Simulation summary

## ordered Hf0.5Zr0.5O2 [Pc, monoclinic], nitrogen interstitial defect (N(i)), overall spin moment 0 μB when the defect charge is -1, 1 μB when it is -2
DD-r²SCAN results
remark: one charge is never the lowest (negative U); from an extrapolated curve; such values missed their lab check
E_rel (q = -2, from the q = -1 geometry): 3.14 eV
dimensionless Huang–Rhys coupling constant S for the defect relaxing in charge state -2 from its charge -1 geometry: 67

## amorphous In-Zn oxide (In:Zn = 1:1), O atom (bonded to 2 In and 2 Zn; 2.91 Å from the defect) at an O vacancy (charge 0; the missing O was bonded to 2 In and 2 Zn; nearest metals Zn at 1.7 Å, In at 1.8 Å, In at 2.1 Å, Zn at 2.3 Å and Zn at 3.0 Å)
LAK on r²SCAN geometries results
remark: such values missed their lab check; a learned potential made the glass
oxygen-17 quadrupolar coupling C_Q: 3.22 MHz

## surface reaction HCOOH* → HCOO* + H* over Rh(111) in the presence of 1.9 adsorbed acac groups per nm², 1.57 nm² cell, acac: acetylacetonate
optB88-vdW//rev-vdW-DF2 results
remark: the same calculation in rev-vdW-DF2 missed its lab check on clean surfaces' barriers
activation energy from the adsorbed reactant: 0.29 eV
reverse reaction barrier with respect to separately adsorbed products: 0.81 eV

## Ir [Fm-3m], randomly placed Mg atoms on Ir sites, 5.8 per 100 lattice sites, atoms at rest, averaged over directions
PBEsol + Kubo-Greenwood results
remark: spin-orbit coupling, which is left out, would probably raise it
ρ_res: 24.0 μΩ cm
specific residual resistivity of the defects ρ0/c: 4.2 μΩ cm per % of sites

## ferroelectric orthorhombic HfO2, scandium-titanium pair (ScHf–TiHf), charge 0, spin 1/2, about C1 symmetry, nucleus: O with 1 Ti at 2.03 Å and 2 Hf at 2.08 to 2.16 Å, 2.56 Å from the atom with the most spin
DFT-HSE06 results
remark: a lower, rearranged state exists; the electron may be partly the host's own
¹⁷O A-tensor eigenvalue of smallest magnitude: 0.66 MHz
intermediate-magnitude principal value of the ¹⁷O hyperfine tensor: 1.19 MHz
¹⁷O principal hyperfine coupling constant (largest in magnitude): -32.3 MHz
core-polarization contribution to the ¹⁷O isotropic hyperfine coupling constant: 9.36 MHz

## gas-phase CH4 activation by Ru(C6H6) through oxidative addition to yield RuH(C6H6)(CH3)
PBE0-D3(BJ)//ωB97X-D3(BJ) (ωB97X-V for some structures) results
remark: the same calculation in ωB97M-V missed its lab check on activation energies; spin-contaminated; a lower saddle may exist; a far lower saddle may exist
H(TS) − ΣH(isolated starting reactants) at 298 K for step 1 of 2 on the singlet path: 6.9 kJ mol⁻¹

## first intermediate in the aqueous cleavage of the Si-Si bond of SiHF-Si on an edge of a ten-atom cage cut from silicon and capped with H, as on a (100) face (a cluster model of silicon) by NH2O⁻, 3 further explicit waters, etchant at 1 mol/L, associative path; at this point: adduct
ωB97M-V/SMD//B3LYP-D4 results
Si–Si(leaving group) Wiberg bond index: 0.91
IAO net charge q(Si) of the central atom: 0.82 e
leaving Si atom charge (IAO): -0.01 e
new-bond Si–O Wiberg index: 0.47

## gas-phase reaction Ru(C2H5)Cp(CO) + Si(NH2)(OSiH3)3 → RuH(NHSi(OSiH3)3)(C2H5)Cp(CO), second reactant: a molecular model of an amino group on oxide; surface modeled: silicon oxynitride
PBE0-D3(BJ)//ωB97X-D3(BJ) results
remark: not checked against measurements; a species has a lower, rearranged form
enthalpy change from reactants to products at 298 K: 41.0 kJ mol⁻¹